Simulation summary

With r²SCAN, we obtain for an O atom (bonded to 2 Ga and 1 Zn; 3.92 Å from the defect) at interstitial H (charge -1; as a hydroxyl; nearest metals Zn at 2.3 Å, Zn at 2.5 Å, Zn at 2.6 Å, In at 2.7 Å and Ga at 3.3 Å) in non-crystalline InGaZnO₄ (remark: such values missed their lab check; a learned potential made the glass; it may ionize in a larger cell; metals trap two of the electrons, and in HSE06 such forms are almost never as stable as charge +1) a ¹⁷O quadrupole coupling C_Q (eQV_zz/h) of 5.42 MHz and a quadrupolar asymmetry parameter ηQ of 0.48.